DFT results

Formula & Symmetry & Case & Method & Remark & Result \\
\hline
NaCd2InS4 & I-42m & (100) surface, 15.1 Å film & r2SCAN & - & calculated minimum direct band gap 1.680 eV \\
CoWP₂(112̄0) surface & P6₃/mmc, hexagonal & t_film = 8.2 Å & PBEsol & - & work function 4.94 eV \\
ZnAlNO & Pmc21 & - & DD-RSH-CAM & - & calculated widest DOS gap near the Fermi level EF 4.536 eV; calculated energy gap between occupied and unoccupied states 4.536 eV \\
CaNbB₄ & - & slab model of the (112̄0) surface, with a thickness of about 8 Å & TASK & - & work function 3.08 eV \\
Ni₈Al & I4/mmm, tetragonal & - & PBEsol & - & calculated band gap 0.00 eV \\
Fe₄CoPd₂Ni & P4/mmm, tetragonal & - & PBEsol & - & lattice parameter a 5.139 Å; lattice constant c 3.641 Å \\
Nb4GaC2P & P-6m2 & (11-20) surface, 4.8 Å film & HSE06 & - & calculated band gap 0.00 eV \\
ReB2-type tungsten diboride & P6₃/mmc, hexagonal & - & LDA & doubtful: it includes the strain energy of another functional's geometry & formation energy from the elements -0.39 eV atom⁻¹ \\
WC-type tantalum nitride & - & - & TM & - & mean density of states in a window of roughly ±0.4 eV centred on EF 0.049 states/eV per atom \\
HfTi₂N₂ & Immm, orthorhombic & - & PBEsol+DMFT & - & long-time d-shell moment in the paramagnet (maximum over sites) 0.087 μ_B; maximum equal-time d-shell moment 1.505 μ_B; quasiparticle mass enhancement 1/Z 1.143 \\
La2Ir2Ni & Immm & (100) surface, 8.5 Å film & HSE06 & - & work function 2.54 eV \\
CoPt₃ & Pmmm, orthorhombic & - & HSE06 & - & formation energy from the elements -0.30 eV atom⁻¹ \\
Hf₆CuZn₅ & Immm, orthorhombic & - & HSE06 & - & calculated band gap 0.00 eV \\
Ta₄AlC₃ MAX phase & - & - & LDA+SOC & - & mean density of states in a window of roughly ±0.4 eV centred on EF 0.304 states/eV per atom \\
TlCdBr₃(001) surface & Pnma, orthorhombic & t_film = 15.2 Å & HISS & - & valence band maximum below the vacuum level 7.19 eV \\
Sr₂Cu₂SSeF₂ & P4mm, tetragonal & - & AM05 & - & me* 0.27 m_e \\